Crystal  Symmetry  System  Method  Remark  Result
alpha-Al₂O₃  R3̄c  C incorporated on the Al sublattice (C_Al), total spin moment of 1 μB in the 0 charge state and 0 μB in the -1 charge state  DD-r²SCAN  it has rearranged away from the named sites  mass-weighted structural difference ΔQ = (Σ mi ΔR_i²)^½ between charge states 0 and -1 2.59 amu^½ Å; maximum ionic displacement between the 0 and -1 charge states 0.35 angstrom
α-GaN  -  O–H complex (O_N–Hᵢ), M_tot = 1 μ_B at q = +1, M_tot = 0 μ_B at q = 0, metastable state at q = 0  r²SCAN  one charge is never the lowest (negative U); the pair isn't bound at some charges; one charge would lose its carrier to a band  mass-weighted structural difference ΔQ = (Σ mi ΔR_i²)^½ between charge states +1 and 0 2.28 amu^½ Å; maximum ionic displacement between the +1 and 0 charge states 0.47 angstrom
4H-SiC  -  Ge–vacancy complex (Ge_Si–V_C), h site of Si, k site of C, net magnetization 0 μB in the 0 charge state and 1 μB in the -1 charge state, -1 charge state in a metastable structure  r²SCAN  -  mass-weighted structural difference ΔQ = (Σ mi ΔR_i²)^½ between charge states 0 and -1 1.86 amu^½ Å; maximum ionic displacement between the 0 and -1 charge states 0.13 angstrom
zincite (ZnO)  -  N–vacancy complex (N_O–V_Zn), total spin moment of 1 μB in the +2 charge state and 2 μB in the +1 charge state  DD-r²SCAN  one charge is never the lowest (negative U); the same atoms are lower as another defect; it has rearranged away from the named sites  mass-weighted structural difference ΔQ = (Σ mi ΔR_i²)^½ between charge states +2 and +1 12.94 amu^½ Å; maximum ionic displacement between the +2 and +1 charge states 1.81 angstrom
alpha-quartz SiO2  P3221  F on O's site next to a vacancy of O, net spin 1 μB at charge +2 and 0 μB at charge +1, in a metastable form at charge +2  r²SCAN  one charge is never the lowest (negative U); the pair isn't bound at some charges; one charge would lose its carrier to a band  mass-weighted structural difference ΔQ = (Σ mi ΔR_i²)^½ between charge states +2 and +1 3.94 amu^½ Å; maximum ionic displacement between the +2 and +1 charge states 0.42 angstrom
gallium vacancy near the interface of SiO₂ with the two polar faces of GaN  -  d = 1.2 Å from interface 2 into GaN, (0001̄) N-face of GaN abutting SiO₂, NN: 4 N  HSE06  one site in one model; the defect moves or rebonds away from this site; includes a wider rearrangement of the stack; not converged with the cell's size; an unsure charge correction; this method missed its lab check; includes rebonding  mass-weighted atomic displacement on charge capture or emission, ΔQ (0/-3) 24.3 amu^½ Å
beta-Si₃N₄  -  Al–Si complex (Al_Si–Si_N), N sublattice position coordinated by 3 Si atoms, mean separation 1.74 Å, total spin magnetization 0 μB (charge state 0), 1 μB (charge state -1), metastable state of the 0 defect  HISS  one charge is never the lowest (negative U); the pair isn't bound at some charges  mass-weighted structural difference ΔQ = (Σ mi ΔR_i²)^½ between charge states 0 and -1 4.70 amu^½ Å; maximum ionic displacement between the 0 and -1 charge states 0.74 angstrom
cubic MgO  Fm3̄m  Mg monovacancy (V_Mg), total spin moment of 2 μB in the 0 charge state and 1 μB in the -1 charge state  r²SCAN  less sure for a partly filled level  mass-weighted structural difference ΔQ = (Σ mi ΔR_i²)^½ between charge states 0 and -1 0.45 amu^½ Å; maximum ionic displacement between the 0 and -1 charge states 0.02 angstrom
interstitial H near the interface of HfO2/SiO2 on Si(110)  -  1.2 Å into the Si from interface 1, the upper (110) face of Si against SiO2, bonded to 1 O at charge +1, bonded to 1 Si at charge -1  HSE06  one site in one model; a metastable level; its depth differs with its charge; this method missed its lab check; includes rebonding  mass-weighted atomic displacement on charge capture or emission, ΔQ (0/-1) 9.6 amu^½ Å
Sc on Hf's site near the interface of monoclinic HfO2(001) on amorphous SiO2  -  distance from interface 2 into m-HfO₂: 1.1 Å, site bonded to 7 oxygen atoms  HSE06  one site in one model; involves a charge at which the stack's own anions bond to each other; this method missed its lab check; includes rebonding  mass-weighted atomic displacement on charge capture or emission, ΔQ (+1/-1) 9.7 amu^½ Å
H_i near the a-HfO₂/1L-MoS₂ interface  -  distance to interface 1 = 4.3 Å, in a-HfO₂, local coordination 1 Hf + 1 O at q = +1, 2 Hf at q = -1  HSE06+D3(BJ)  one site in one model; one charge is only metastable; its depth differs with its charge; this method missed its lab check; includes rebonding  mass-weighted atomic displacement on charge capture or emission, ΔQ (+1/-1) 9.2 amu^½ Å
monoclinic HfO₂  -  Ti–N complex (Ti_Hf–Nᵢ), M_tot = 0 μ_B at q = +3, M_tot = 1 μ_B at q = +2, metastable state at q = +2  r²SCAN  it has rearranged away from the named sites  mass-weighted structural difference ΔQ = (Σ mi ΔR_i²)^½ between charge states +3 and +2 1.83 amu^½ Å; maximum ionic displacement between the +3 and +2 charge states 0.13 angstrom
monoclinic ZnGaInO₄  P2/m  W–vacancy complex (W_In–V_Ga), ordered-cation cell, In site, coordination number 6 (O), d_avg = 2.19 Å, M = 0 μB (q = 0), M = 1 μB (q = -1), metastable at q = 0  HSE06  the same atoms are lower as another defect  mass-weighted structural difference ΔQ = (Σ mi ΔR_i²)^½ between charge states 0 and -1 4.89 amu^½ Å; maximum ionic displacement between the 0 and -1 charge states 0.47 angstrom
diamond cubic Si  -  Au–B complex (Au_Si–B_Si), total spin moment of 1 μB in the +1 charge state and 2 μB in the 0 charge state  HSE06  the spin is unsure  mass-weighted structural difference ΔQ = (Σ mi ΔR_i²)^½ between charge states +1 and 0 1.36 amu^½ Å; maximum ionic displacement between the +1 and 0 charge states 0.08 angstrom
ZnTe  F-43m  Sn on Zn's site, net spin 0 μB at charge +2 and 1 μB at charge +1  r²SCAN  -  mass-weighted structural difference ΔQ = (Σ mi ΔR_i²)^½ between charge states +2 and +1 3.16 amu^½ Å; maximum ionic displacement between the +2 and +1 charge states 0.12 angstrom
anatase TiO₂  I4₁/amd  Bi incorporated on the Ti sublattice (Bi_Ti), total spin moment of 1 μB in the 0 charge state and 0 μB in the -1 charge state  HSE06  one charge is never the lowest (negative U)  mass-weighted structural difference ΔQ = (Σ mi ΔR_i²)^½ between charge states 0 and -1 1.56 amu^½ Å; maximum ionic displacement between the 0 and -1 charge states 0.12 angstrom
monoclinic ZrO₂  -  Sb incorporated on the Zr sublattice (Sb_Zr), total spin moment of 0 μB in the +1 charge state and 1 μB in the 0 charge state  HISS  one charge is never the lowest (negative U)  mass-weighted structural difference ΔQ = (Σ mi ΔR_i²)^½ between charge states +1 and 0 2.75 amu^½ Å; maximum ionic displacement between the +1 and 0 charge states 0.33 angstrom
diamond-cubic Ge  Fd-3m  In on Ge's site next to In on Ge's site, net spin 1 μB at charge -1 and 0 μB at charge -2  HISS  the pair isn't bound at some charges  mass-weighted structural difference ΔQ = (Σ mi ΔR_i²)^½ between charge states -1 and -2 2.30 amu^½ Å; maximum ionic displacement between the -1 and -2 charge states 0.08 angstrom
HfZrO4  Pc  vacancy of O next to a vacancy of O, on the O site with 2 Hf + 2 Zr neighbours at a mean 2.19 Å and the O site with 2 Hf + 2 Zr neighbours at a mean 2.19 Å, net spin 1 μB at charge -1 and 0 μB at charge -2, in a metastable form at charge -2  HISS  one charge is never the lowest (negative U)  mass-weighted structural difference ΔQ = (Σ mi ΔR_i²)^½ between charge states -1 and -2 2.18 amu^½ Å; maximum ionic displacement between the -1 and -2 charge states 0.15 angstrom
bixbyite In2O3  Ia-3  Te on O's site, net spin 0 μB at charge +6 and 1 μB at charge +5, in a metastable form at charge +6  HSE06  it has rearranged away from the named sites; a lower state was found; one charge is never the lowest (negative U); an unsure charge correction  mass-weighted structural difference ΔQ = (Σ mi ΔR_i²)^½ between charge states +6 and +5 7.30 amu^½ Å; maximum ionic displacement between the +6 and +5 charge states 0.65 angstrom
O_i point defect near the interface of a-SiO₂ on a-InGaZnO₄  -  InGaZnO₄ (amorphous), 5.7 Å in from interface 1, first coordination shell 1 In + 1 O + 1 Zn at defect charge +2 vs. 2 Ga + 1 In + 1 Zn at -2  HSE06  one site in one model; the defect moves or rebonds away from this site; not converged with the cell's size; an unsure charge correction; its depth differs with its charge; this method missed its lab check; includes rebonding  mass-weighted atomic displacement on charge capture or emission, ΔQ (+2/0) 23.4 amu^½ Å
hexagonal La₂O₃  -  C incorporated on the O sublattice (C_O), total spin moment of 2 μB in the 0 charge state and 1 μB in the -1 charge state  HSE06  -  mass-weighted structural difference ΔQ = (Σ mi ΔR_i²)^½ between charge states 0 and -1 2.45 amu^½ Å; maximum ionic displacement between the 0 and -1 charge states 0.08 angstrom
O_i near the Al₂SiO₅/GaN(0001) interface  -  4.6 Å from interface 2 into the amorphous Al₂SiO₅, N-polar (0001̄) GaN/Al₂SiO₅, 2 Al + 1 O neighbours in charge state 0, 2 Al in charge state -2  HSE06  one site in one model; a metastable level; its depth differs with its charge; this method missed its lab check; includes rebonding  mass-weighted atomic displacement on charge capture or emission, ΔQ (0/-1) 10.9 amu^½ Å
a Si vacancy near the interface of SiO2 on the polar faces of 4H-SiC (model 3)  -  0.6 Å into the 4H-SiC from interface 1, the Si face, (0001), of 4H-SiC against SiO2, at a site bonded to 3 C + 1 O  HSE06  one site in one model; the defect moves or rebonds away from this site; includes a wider rearrangement of the stack; this method missed its lab check; includes rebonding  mass-weighted atomic displacement on charge capture or emission, ΔQ (0/-2) 19.0 amu^½ Å
O_i point defect near the interface of a-Al₂O₃ on a-InGa₃Zn₂O₈  -  6.9 Å from interface 2 in a-InGa₃Zn₂O₈, bonded to 2 O for q = +2 and to 1 Ga + 2 In for q = -2  HSE06  one site in one model; includes a wider rearrangement of the stack; the defect moves or rebonds away from this site; its depth differs with its charge; this method missed its lab check; includes rebonding  mass-weighted atomic displacement on charge capture or emission, ΔQ (0/-2) 20.2 amu^½ Å
w-AlN  -  Si–vacancy complex (Si_Al–V_N), total spin moment of 1 μB in the +1 charge state and 0 μB in the 0 charge state  r²SCAN  -  mass-weighted structural difference ΔQ = (Σ mi ΔR_i²)^½ between charge states +1 and 0 1.62 amu^½ Å; maximum ionic displacement between the +1 and 0 charge states 0.15 angstrom
an N vacancy near the interface of Si3N4 on Si(111)  -  3.2 Å into the amorphous Si3N4 from interface 1, at a site bonded to 3 Si  HSE06  one site in one model; this method missed its lab check; includes rebonding  mass-weighted atomic displacement on charge capture or emission, ΔQ (0/-1) 4.4 amu^½ Å
2H-WS2  P63/mmc  interstitial H, net spin 0 μB at charge +1 and 1 μB at charge 0, in a metastable form at charge +1  r²SCAN  -  mass-weighted structural difference ΔQ = (Σ mi ΔR_i²)^½ between charge states +1 and 0 2.23 amu^½ Å; maximum ionic displacement between the +1 and 0 charge states 1.14 angstrom
Zr_Si near the interface of amorphous SiO₂ capped with orthorhombic Hf₀.₅Zr₀.₅O₂(100)  -  distance to interface 1 = 1.1 Å, in a-SiO₂, O coordination number 4  HSE06  one site in one model; involves a charge at which the stack's own anions bond to each other; this method missed its lab check; includes rebonding  mass-weighted atomic displacement on charge capture or emission, ΔQ (+2/0) 12.3 amu^½ Å
beta-Ga₂O₃  -  Ca–vacancy complex (Ca_Ga–V_O), with the O site 3-coordinated by Ga (⟨d⟩ = 1.91 Å) and the Ga site 6-coordinated by O (⟨d⟩ = 2.00 Å), net spin moment 0 μ_B at q = +1, 1 μ_B at q = 0  HSE06  one charge is never the lowest (negative U)  mass-weighted structural difference ΔQ = (Σ mi ΔR_i²)^½ between charge states +1 and 0 9.75 amu^½ Å; maximum ionic displacement between the +1 and 0 charge states 1.09 angstrom
nitrogen on the oxygen site near the interface of a-HfO₂ on a-InGa₃Zn₂O₈  -  2.3 Å deep in the a-InGa₃Zn₂O₈ layer measured from interface 1, bonded to 2 Ga and 1 In  HSE06  one site in one model; the glass itself may hold the carrier; includes a wider rearrangement of the stack; not converged with the cell's size; its depth differs with its charge; this method missed its lab check; includes rebonding  mass-weighted atomic displacement on charge capture or emission, ΔQ (+4/+1) 34.9 amu^½ Å
O_i point defect near the interface of a-Al₂O₃ on a-InGaZn₄O₇  -  4.4 Å inside a-Al₂O₃ from interface 1, Al coordination number 3 (q = +2) and 4 (q = -2)  HSE06  one site in one model; a metastable level; the defect moves or rebonds away from this site; this method missed its lab check; includes rebonding  mass-weighted atomic displacement on charge capture or emission, ΔQ (0/-1) 20.7 amu^½ Å